Calculated properties

Formula, Case, Functional, Remark, Nearest-neighbor Ru-Rh distance (shortest) [Å], q_Bader(Ru solute) [e], "Increase in normal expansion over the pure, solute-free grain boundary [Å]"
Ru impurity in the coherent twin boundary (Σ3 [1-10](111) symmetric tilt) of FCC Rh, "replacing Rh, 3.2 solute atoms per nm²", DFT (r2SCAN), the solute's site lies off the boundary plane, 2.67, 0.22, -0.01